Calculated properties

formula	symmetry	method	hole self-trapping energy [eV]	depth of the in-gap state of the self-trapped hole [eV]	hole polaron hopping barrier [eV]
Cs4ICl3	#123	r2SCAN+rVV10	0.52	1.60	0.10